DFT results

At the ωB97M-V//ωB97X-D3(BJ) level, gaseous MoHCl4 shows a ground-state spin multiplicity of 2.